Computed values

## TaTiW2 (Fm-3m)
r²SCAN results
theoretical energy gap: 0.00 eV